Calculated properties

S-substituted anatase TiO2(001) (3.1 O per nm² replaced by S, starting from the bare surface), periodic surface cell, 1.28 nm² in area by r2SCAN+rVV10 (remark: the starting surface has a lower form) → mean Bader charge (added S bonded to 2 Ti) -0.95 e, mean S-Ti bond length (added S bonded to 2 Ti) 2.365 Å
diamond(111), with one H on each top C atom, after replacing 18.3 H per nm² by F, periodic surface cell, 0.88 nm² in area by r2SCAN+rVV10 → mean Bader charge (added F bonded to 1 C) -0.63 e, mean F-C bond length (added F bonded to 1 C) 1.361 Å
α-quartz SiO2(10-10) with 7.6 vicinal silanols per nm², after adsorbing 4.6 HCl per nm², 1.31 nm² cell by r2SCAN+rVV10 → mean Bader charge (added Cl bonded to 1 H) -0.43 e, mean Cl-H bond length (added Cl bonded to 1 H) 1.326 Å
GeO2(110) (rutile, initially clean) following 1:2 O-to-F exchange of 1.9 O/nm², periodic surface cell, 1.07 nm² in area by r2SCAN+rVV10 (remark: sensitive to the slab's thickness) → mean Bader charge (added F bonded to 2 Ge) -0.72 e, mean F-Ge bond length (added F bonded to 2 Ge) 1.935 Å
GaAs(110) surface carrying 4.4 adsorbed fluorine atoms per nm², with no adsorbates beforehand, periodic surface cell, 1.35 nm² in area by r2SCAN+rVV10 (remark: a rebuilt layer, which a real surface needn't reach) → mean Bader charge (added F bonded to 2 Ga) -0.78 e, mean F-Ga bond length (added F bonded to 2 Ga) 1.934 Å
hydroxylated monoclinic ZrO2(001), with 7.5 bridging OH per nm², after replacing 7.5 OH per nm² by Cl, periodic surface cell, 1.07 nm² in area by r2SCAN+rVV10 → mean Bader charge (added Cl bonded to 2 Zr) -0.68 e, mean Cl-Zr bond length (added Cl bonded to 2 Zr) 2.634 Å